First-principles data

Crystal	Symmetry	System	Functional	Remark	Result
gas-phase dissociation SiF(OMe) → SiF + OCH3	-	-	B2GP-PLYP-D3(BJ)//ωB97X-D3(BJ)	not checked against measurements	bond dissociation energy at 0 K 4.97 eV
α-quartz silica	P3₂21, trigonal	(N_O + B_Si) complex, charge 0, spin 1, about C1 symmetry, nucleus: O with 1 B at 1.42 Å and 1 Si at 1.60 Å, 2.43 Å from the atom with the most spin	r2SCAN on HSE06 geometries	the ground state is unsure; HSE06, which gave the structure, may spread the hole too far	electric quadrupole interaction constant eQV_zz/h of O-17 -5.80 MHz; net unpaired spin inside the atomic Voronoi polyhedron 0.039 electrons